Computed values

compound	symmetry	system	functional	remark	result
zinc-blende GaP	F-43m	Pd on Ga's site	DD-RSH-CAM	a charge may not be stable	lowest stable charge state q -3 e
zinc-blende GaAs	F-43m	nitrogen–hydrogen defect pair (N_{As}–H_{i}), total magnetic moment 0 μB for q = +1 and 1 μB for q = 0	r2SCAN + one-dimensional multiphonon theory with HSE06 coupling	such values missed their lab check badly, and real capture can be far faster	σn (direct multiphonon, 300 K, q = +1) 1.8e-13 cm²
the aqueous cleavage of the Si-O bond of Si(OH)3-OSi(OH)3 (a cluster model of SiO2) by water	-	6 further explicit waters, in pure water, associative path	r2SCAN-D4/SMD//B3LYP-D4	this method missed its lab check	Gibbs free energy of the reactant complex relative to the separated reactants at 25 °C -21.0 kJ/mol; G_rel of the 1st intermediate (adduct, T = 25 °C, referenced to separated reactants) 32.0 kJ/mol; relative Gibbs energy of the adduct INT2 (25 °C, separated reactants as zero) 50.8 kJ/mol; relative Gibbs energy of intermediate 3 (adduct, 25 °C, separated reactants = 0) 51.0 kJ/mol; relative free energy of the product complex (PC) at 25 °C, with the sum of the isolated reactants set to zero -0.5 kJ/mol
monoclinic ZrO2	-	strontium dopant on a zirconium site (SrZr), total magnetic moment 1 μB for q = -1 and 0 μB for q = -2	HISS	one charge is never the lowest (negative U); such barriers missed their lab check, and real ones can be far lower	classical electron trapping barrier from configuration-coordinate potential energy curves, defect charge -1 before capture 0.95 eV; Marcus barrier height for electron trapping at the defect with charge -1 1.34 eV
4H-SiC	-	interstitial fluorine atom (F_{i}), 4H polytype, charge state +1	DFT (r2SCAN)	-	nearest-neighbor F–C distance 1.50 angstrom; nearest-neighbor F–Si distance 1.68 angstrom; F–C distance to the 2nd nearest C atom 2.31 angstrom; F–Si distance (2nd to 3rd nearest Si atoms) 2.43 angstrom
amorphous Al2O3 on β-Ga2O3(-201)	-	O atom (bonded to 2 Al at 1.76 to 1.86 Å and 1 Ga at 2.12 Å; 2.5 Å from the defect's centre; 1.2 Å into the amorphous Al2O3 from the interface) at interstitial H (charge -1; 1.1 Å into the amorphous Al2O3 from the interface) in a stack	r2SCAN ΔSCF on HSE06 geometries	atoms' shifts narrowly missed their lab check; one small model of the interface; the glass has partly ordered; includes this model's interface dipole	shift in O 1s binding energy relative to the average O 1s line in pristine β-Ga2O3 -0.62 eV
Si(100)-(2×1):F with one F per dimer atom	-	etch step (*Si)2(*SiF)Si• + SF4(g) → (*Si)2(*SiF)SiF + SF3(g) (the dangling bond taking F from SF4), simulation cell of 1.18 nm²	RPBE//r2SCAN+rVV10	not checked against measurements; a structure isn't fully relaxed	E(separated products) − E(separated reactants) -1.66 eV; energy required to desorb the volatile reaction product -0.19 eV
SiH3Cl* → SiH2Cl* + H* on I-precovered, Si-terminated NbSi2(10-12) (5.2 I/nm²)	-	in-plane cell area 1.53 nm²	rev-vdW-DF2	this method missed its lab check on clean surfaces' barriers; the saddle has no imaginary mode on a rigid slab; the layer rearranges into a higher form than its reference, and a lower one may exist; getting through the layer probably has a higher barrier	activation barrier relative to the adsorbed reactant 0.15 eV; reverse activation barrier from the separately adsorbed products 0.56 eV; apparent activation energy relative to the gas-phase reactant -0.32 eV